| crystal | space group | system | functional | remark | result |
|---|---|---|---|---|---|
| cubic diamond (carbon) | - | Al$_\text{C}$-O$_\text{C}$, charge +1, atom: Al with 1 O at 1.75 Å and 3 C at 1.76 Å, part of the defect | HSE06 ΔSCF on r2SCAN geometries | such values missed their lab check, which had only other elements | Al 2p core-level shift with respect to Al_C in the -1 charge state 3.22 eV |
| tungsten disilicide | I4/mmm, No. 139 | C11b-type, stress-relaxed [100] tensile test, constant hydrostatic P = 8 GPa, stress and strain referenced to the unstretched crystal at P | r2SCAN | past the first instability in r2SCAN | d$_{min}$(Si–Si) at peak stress (neighbor pairs of the unstrained lattice) 2.49 Å; max. Si-Si interatomic distance at max. stress (zero-strain neighbor list) 2.72 Å; shortest W–Si bond length at peak stress among bonds present in the unstrained crystal 2.56 Å; largest separation of initially neighbouring tungsten and silicon atoms at the highest stress reached 2.68 Å |
| 5-layer stack of WSe2 in AbA BcB CaC AbA CaC stacking | - | bottom-up stacking notation, uppercase anions | rev-vdW-DF2 with spin-orbit coupling | not checked against measurements | valence band maximum at the Γ point with respect to the top-surface vacuum level -5.023 eV; share of the VBM partial charge density in layer 1 from the bottom 1 %; share of the VBM partial charge density in layer 2 from the bottom 10 %; share of the VBM partial charge density in layer 3 from the bottom 34 %; share of the VBM partial charge density in layer 4 from the bottom 44 %; share of the VBM partial charge density in layer 5 from the bottom 11 % |
| rutile SnO$_2$(110), hydroxylated with 4.7 terminal OH/nm² and 4.7 bridging OH/nm² | - | reaction O-Sn(NMe2)3* → O-SnH(NMe2)2* + MeN=CH2 (β-hydride elimination; following O-H* + Sn(NMe2)4 → O-Sn(NMe2)3* + HNMe2; the grafted Sn is bonded to one O and one OH of the surface), 1.29 nm² supercell | r2SCAN+rVV10 | other bonds change too; sensitive to the slab's thickness | q$_B$(reacting Sn, TS) 2.25 e; q$_B$(reacting N, TS) -1.26 e; q$_B$(reacting C, TS) 0.57 e; q$_B$(reacting H, TS) -0.26 e |
| bare a-Al$_2$O$_3$ | - | F atom (bonded to Al of the surface; accepting an H bond from O) of reacted HF (split into F (on Al) and H (on O)), at a coverage of 0.90/nm² | PBEsol ΔSCF on r2SCAN+rVV10 geometries | its lab check passed, but had no case like this; one small patch, and a learned potential made the glass; other products may be lower | binding energy E$_b$ of the fluorine 1s level with respect to the vacuum level of the surface without adsorbates (calibrated to one measured line) 691.28 eV |
| the aqueous cleavage of the Si-Si bond of SiHF-Si on an edge of a ten-atom cage cut from silicon and capped with H, as on a (100) face (a cluster model of silicon) by OH⁻ | - | 3 further explicit waters, etchant at 1 mol/L, associative path | ωB97M-V/C-PCM//B3LYP-D4 | this method missed its lab check; in ωB97M-V/SMD it lies below a neighboring minimum, so is no barrier from that side | ΔG(separated reactants → TS1) for Si-O formation with 2 H transfers at 25 °C 35.8 kJ/mol |
| gas-phase dissociative electron attachment e⁻ + AlCl(OMe) → Al(OMe) + Cl⁻ | - | - | CCSD(T)//ωB97X-D3(BJ) | not checked against measurements | E$_{th}$ (thermochemical, 0 K) -0.59 eV |
| InGaZnO$_4$ in the amorphous state | - | O atom (neighbours Zn at 2.02 Å (which has 3 O), Zn at 2.03 Å (4 O), In at 2.16 Å (6 O), In at 2.17 Å (6 O); 2.52 Å from the defect) at an O vacancy (charge 0; the missing O was bonded to 1 Ga and 2 Zn; nearest metals Ga at 1.5 Å, Zn at 1.5 Å, Zn at 2.2 Å, Ga at 3.2 Å and Ga at 3.6 Å), broadened by 1 eV, energy scale aligned to the experimental peak of ZnO | r2SCAN with half a core hole | not checked against measurements; a learned potential made the glass | maximum cross-section σ$_{max}$ of the 1st of 4 O K-edge absorption peaks 1.09 Mb; absolute height of the 2nd of 4 peaks in the oxygen K-edge absorption spectrum 0.91 Mb; photoabsorption cross-section σ at the 3rd of 4 O K-edge peaks 0.91 Mb; O K-edge XAS peak cross-section (peak 4 of 4) 0.54 Mb |
| the reaction RhCl(PF3)2* + Si* → Rh(PF3)2* + SiCl* on Rh(111) | - | - | RPBE//rev-vdW-DF2 | this method puts whole depositions too far uphill | reaction energy with each species adsorbed separately -0.76 eV |
| bcc W(100) with one adsorbed Si atom per cell | - | 161 Å² surface cell | LAK + Boltzmann transport | the same calculation in r2SCAN missed its lab check; the bare face reconstructs in this cell | complement of the specularity parameter, 1 - p (0 for specular scattering) 0.612; Δρ·d per surface, thick-film limit 14.04 μΩ cm nm; diffuse scattering cross-section per defect, σ$_{diff}$ 40.4 Å²; ρt (defective) − ρt (clean), scaled to an areal defect density of 1 nm⁻² 9.25 μΩ cm nm |
| isolated neutral Sr–Cs diatomic system | - | interaction energy as a fraction of the bare internuclear repulsion, lowest state identified | scalar-relativistic r2SCAN | not checked against measurements | interatomic screening function at 2.4 Å separation 0.000307; interatomic screening function at 2.6 Å separation 0.000204; interatomic screening function at 2.8 Å separation 0.000140; interatomic screening function at 3 Å separation 9.84e-05; interatomic screening function at 3.25 Å separation 6.27e-05; interatomic screening function at 3.5 Å separation 3.97e-05 |
| fluorite calcium fluoride | - | Y$_\text{Ca}$, charge +1, atom: F with 1 Y at 2.28 Å and 3 Ca at 2.41 to 2.42 Å, 2.3 Å from the defect | r2SCAN | - | F Bader charge q (ground state) -0.84 e; defect-induced change in the Bader charge on fluorine 0.01 e |
| CH$_2$OH coadsorbed with EtCp on Ru(0001) (EtCp preadsorbed at 1.9 nm⁻²) | - | supercell area of 1.59 nm² | rev-vdW-DF2 | this method missed its lab check on clean surfaces | ΔE$_{form}$ with CH$_4$, H$_2$O and H$_2$ gases as the energy reference 0.92 eV |
| monoclinic P21/c HfO$_2$ with 6.25% cation-site Sr doping and 3.12% of O sites vacant for charge compensation | - | in-plane lattice fixed to the polar phase's (111) plane at +2% biaxial strain, most stable orientation of this phase, one Hf$_{30}$Sr$_2$O$_{62}$ special quasirandom structure | r2SCAN+rVV10 | - | mean q$_B$(Sr) 1.59 e; mean q$_B$(Hf) 2.71 e; mean q$_B$(O) -1.36 e |
| Sc-doped polar orthorhombic ZrO$_2$ (Pca2₁) with Sc on 6.25% of cation sites and charge-compensating vacancies on 1.56% of O sites | - | in-plane lattice fixed to the polar phase's (111) plane at +1% biaxial strain, most stable orientation of this phase, one Zr$_{30}$Sc$_2$O$_{63}$ special quasirandom structure | r2SCAN | not checked against measurements | relative energy with respect to the ferroelectric Pca2_1 film 0.0 meV per formula unit |
| hexagonal SiC (4H, P6₃mc) with 1.0×10²¹ In atoms/cm³ occupying 2.08% of the Si positions | - | r2SCAN cell dimensions of the dopant-free crystal, periodic neutral dopants, h site 4-fold coordinated by C, local point group 3m, spin-orbit effects excluded | LAK on r2SCAN geometries | not checked against measurements; another form is close in energy, and other methods may prefer it | ε$_v$ − ε$_F$ 0.111 eV; CBM position above E$_F$ 3.053 eV |
| AlN | P63mc | ordered alloy with Ga on 1 of 2 Al sites, wurtzite structure, neutral AlGaN2 cell of symmetry P3m1, Ga fills whole (0001) planes, in tension along [0001], other stresses relaxed | r2SCAN | - | volumetric strain at a tensile strain of 1% 0.6 %; volumetric strain at a tensile strain of 2.5% 1.6 %; volumetric strain at a tensile strain of 5% 3.4 %; volumetric strain at a tensile strain of 7.5% 5.3 %; volumetric strain at a tensile strain of 10% 7.4 %; volumetric strain at a tensile strain of 12.5% 9.7 % |
| tetragonal (P42/nmc) HfO2 with Ca on 3.12% of the cation sites and compensating vacancies on 1.56% of the O sites | - | clamped to the polar phase's (001) plane at -1% biaxial strain, in its own lowest orientation, one quasi-random Hf31CaO63 cell | HSE06 on r2SCAN+rVV10 geometries | not checked against measurements | calculated bandgap (counting any defect levels) 5.81 eV |
| Hf(OiPr)4 adsorbed on bare Cu2O(111) | - | molecularly adsorbed at 0.81 per nm² | r2SCAN+rVV10 | - | shortest Hf-O bond length between adsorbate and surface 2.09 Å; shortest O-Cu bond length between adsorbate and surface 1.87 Å; largest Δr(Hf–O) upon adsorption 0.212 Å; largest Δr(C–O) upon adsorption 0.048 Å |
| cyclo[CH(SiI$_2$)CHCHCHCH]* → Cp(ads) + SiI$_2$* on the Si-terminated (10-12) surface of TaSi$_2$ | - | - | harmonic transition-state theory on rev-vdW-DF2 | this method missed its lab check on barriers | lg(k$_{fwd}$/s⁻¹) at 200 °C 2.2; lg(k$_{fwd}$/s⁻¹) at 300 °C 4.2; lg(k$_{fwd}$/s⁻¹) at 400 °C 5.7; log10(k$_{rev}$/s⁻¹) at 300 °C, per site at unit coverages 6.7 |
| surface decomposition of AlI$_3$* to AlI$_2$* + I* on the Al termination of Al$_3$Ti(110) | - | - | RPBE//rev-vdW-DF2 | it probably has a faster way to split | energy barrier for the surface reaction from the adsorbed initial state 0.00 eV; E$_{TS}$ − E(gas-phase reactant) -1.35 eV |
| Al-doped polar orthorhombic ZrO$_2$ (Pca2₁) with Al on 6.25% of cation sites and charge-compensating vacancies on 1.56% of O sites | - | -1% biaxially strained (111) film, disorder represented by a single Zr$_{30}$Al$_2$O$_{63}$ SQS, concerted polarization flip via Pbcm as the oxygens pass between cations from one side of their plane to the other | r2SCAN+rVV10 | this method missed its lab check; the polar phase is strongly distorted; real films switch at far lower fields | E$_c$ (intrinsic, max. path slope, forward) 15.8 MV/cm; E$_c$ (intrinsic, max. path slope, backward) 12.5 MV/cm |
| cubic boron arsenide | F-43m, No. 216 | Al$_\text{i}$ | r2SCAN with HSE06 band edges + a hydrogenic model with r2SCAN's band mass | a lower state may be missing | ε(+1/0) − E$_v$ 1.78 eV; E$_c$ − ε(+1/0) 0.05 eV |
| H-terminated Si(100)-(2×1), one H per surface dimer atom | - | reaction SnCl4 → SnCl3* + Cl*, supercell area 1.18 nm², p$_{gas}$ = 10 Pa | transition-state theory on HSE06-D3(BJ)//r2SCAN+rVV10 | r2SCAN+rVV10 missed its lab check on sticking probabilities; with estimated vibrations | log10 of the forward rate constant from the adsorbed state (s⁻¹) at 250 °C -4.9 |
| free-standing monolayer 1H-MoSe2 with one Se vacancy in the upper face | - | periodic boundary conditions, 80-atom sheet | HSE06+rVV10 on r2SCAN+rVV10 geometries | - | highest filled level relative to the vacuum (upper face) -5.84 eV; lowest empty level relative to the vacuum (upper face) -4.23 eV |
| Y vacancy at the Si-terminated YSi(110) surface (CrB structure) | - | unreconstructed surface, lowest-energy termination | PBEsol | the same calculation in r2SCAN missed its lab check on pure metals' adatoms; its lowest form is 2 × Si vacancy plus Y vacancy plus 2 × Si adatom; a lower path may exist; a lower form of the defect may exist; uses lower magnetic states in which it wasn't relaxed; this ideal face wouldn't be stable in equilibrium | migration energy along [001] 2.11 eV; Arrhenius activation energy for diffusion (formation + migration) in direction [001], stoichiometric material at 300 °C 3.65 eV; energy barrier for migration parallel to [001] from the lowest metastable minimum on the path 1.27 eV; E$_{m⊥}$, migration barrier perpendicular to the [001] direction 4.18 eV; activation energy for diffusion perpendicular to [001] (formation + migration), stoichiometric crystal at 300 °C 5.73 eV; height of the saddle point above the unreconstructed defect for motion across [001] 3.34 eV |
| amorphous InGaO_x (In/Ga = 3/1) | - | Ga atom (bonded to 4 O at 1.81 to 1.90 Å) (the higher in coupling of 2 such), non-defective cell, melt-quench realization 2 | LAK on r2SCAN geometries | such values missed their lab check; a learned potential made the glass | ⁷¹Ga C_Q 15.9 MHz |
| Hf(NMe2)4 adsorbed on bare hexagonal La2O3(0001) | - | molecularly adsorbed at 0.83 per nm² | r2SCAN+rVV10 | not checked against measurements | binding energy to the surface (negative if bound) -2.66 eV |
| OH-terminated amorphous SiO$_2$ (4.1 OH nm⁻²) | - | band of the O-H stretch of weakly hydrogen-bonded OH bonded to Si (one mode per cell) at the reacting site after the step O-H* + SiHCl3 → O-SiHCl2* + HCl, 1.5 nm² surface cell | rev-vdW-DF2 | one small patch, and a learned potential made the glass; the product may have lower forms | bond length averaged over the stretching bonds 0.978 Å |
| monoclinic (P21/c) Hf0.5Zr0.5O2 with Gd on 12.5% of the cation sites and Ta on 12.5% of the cation sites | - | stress-free, one quasi-random Hf12Zr12Gd4Ta4O64 cell | r2SCAN | - | mean static relative permittivity at constant strain 20.2; smallest principal component of the clamped static dielectric tensor 16.2; intermediate principal clamped static permittivity ε^S 21.1; maximum principal static dielectric constant, strain-clamped 23.1 |
| gaseous RhCp(NMe3) | - | name: (cyclopentadienyl)(trimethylamine)rhodium | ωB97M-V without VV10//ωB97X-D3(BJ) | not checked against measurements | average static electronic dipole polarizability 20.6 Å^3 |
| monoclinic hafnia | - | Au$_\text{Hf}$, charge -2, spin 1/2, about C1 symmetry, nucleus: O with 2 Hf at 1.98 to 2.10 Å and 1 Au at 2.06 Å, 2.06 Å from the atom with the most spin | HSE06 | - | spin-up minus spin-down p occupation in the atom's PAW sphere 0.076 electrons |